First-principles data

HgSn4S8 (R-3m) by r2SCAN+rVV10 → volumetric mass density 4.99 g/cc, E_compound − E_competing phases 54 meV per atom, crystal binding energy relative to isolated atoms 3.41 eV atom⁻¹, N(EF) 0.24 per eV per atom